atomic F adsorbed on Al-terminated Al3Ti(110); optB88-vdW//rev-vdW-DF2 (remark: the same calculation in rev-vdW-DF2 missed its lab check on binding energies); adsorption free energy in the harmonic approximation at 200 °C and 10 Pa: -4.39 eV; adsorption free energy in the harmonic approximation at 300 °C and 10 Pa: -4.18 eV; adsorption free energy in the harmonic approximation at 400 °C and 10 Pa: -3.97 eV
reaction AlH(CH3)2* → Al(CH3)2* + H* on Al-terminated θ-CuAl2(001) precovered with 6.8 CH3 per nm², lateral cell area: 1.46 nm²; RPBE//rev-vdW-DF2 (remark: the surface itself rearranges; the layer rearranges into a higher form than its reference, and a lower one may exist; the barrier may be too high, as the path starts above the reactants' lowest state; the reactant is unbound in this method, so this means little); Ea from the adsorbed reactant: 0.70 eV
amorphous InGaZnO4, O atom (bonded to 1 In and 2 Ga; 2.74 Å from the defect) at an O vacancy holding one H (charge -1; as H on metal; the missing O was bonded to 2 Ga and 1 Zn; nearest metals Ga at 1.6 Å, Zn at 1.6 Å, Ga at 1.9 Å, Zn at 3.6 Å and Ga at 3.8 Å); HSE06 on r2SCAN geometries (remark: such values missed their lab check; a learned potential made the glass; metals trap two of the electrons, and in HSE06 such forms are almost never as stable as charge +1; includes a lasting rearrangement of the glass); C_Q(¹⁷O): 6.04 MHz
4H-SiC, interstitial cobalt atom (Coᵢ), 4H polytype, charge 0, spin 1/2, about Cs symmetry, nucleus: Si with 4 C at 1.86 to 1.98 Å and 1 Co at 2.24 Å, 2.24 Å from the atom with the most spin; HSE06 (remark: this charge is never the stable one; the isotropic part lacks core polarization); ²⁹Si isotropic hyperfine coupling constant: 11.5 MHz; ²⁹Si anisotropic hyperfine parameter b (with A∥ = a + 2b): -0.24 MHz
transition state of the gas-phase ligand exchange WCl6 + SiH3N(CH3)2 → W(N(CH3)2)Cl5 + SiH3Cl, singlet reaction channel; ωB97X-D3(BJ); Si-Cl distance (forming bond): 2.14 Å; Mayer bond order of the incipient Si···Cl bond: 0.86
dissociation of BN(C(CH₃)(NCH₃))(CH₃)* into Me-amd* and B* on the Ir(111) surface, Me-amd: N,N'-dimethylacetamidinate; optB88-vdW//rev-vdW-DF2 (remark: not checked against measurements); energy of reaction with all species adsorbed separately: 0.88 eV
gaseous RhCp(OH2), name: aqua(cyclopentadienyl)rhodium; B2GP-PLYP-D3(BJ)//ωB97X-D3(BJ) (remark: not checked against measurements); first adiabatic ionization energy: 5.69 eV; vertical EA: 0.15 eV; adiabatic electron affinity EA_ad (anion fragments into a weakly bound complex): 0.42 eV; negative-ion vertical detachment energy (ion made up of loosely held fragments): 1.02 eV
threefold-coordinated Si atom bonded to two Si and one O, close to the interface of HfO₂/SiO₂ on Si(001), 0.5 Å into the Si from interface 4, the lower (001) face of Si against SiO2, total charge 0, reaction: Si-H + NH3 → Si-NH2 + H2; RPBE (remark: one path at one site in one model; not checked against measurements); E(initial) w.r.t. isolated passivated site (q = 0) + gas-phase NH₃: -0.77 eV; transition-state energy ETS referenced to the isolated neutral passivated dangling bond and NH₃(g): 1.74 eV